Pt6MoCr [No. 187] by DFT (PBEsol) (remark: doubtful: two programs disagree under PBEsol) → total magnetic moment per atom 0.33 μB/atom
MnGe3Te4 [No. 166] by hybrid DFT (HSE06) → total magnetic moment per atom 0.62 μB/atom
AuLiTi [No. 107] by PBEsol+SOC (remark: not the ground state) → total magnetic moment per atom 0.22 μB/atom
Au5Fe3 [No. 10] by hybrid DFT (HSE06) (remark: not the ground state) → total magnetic moment per atom 0.00 μB/atom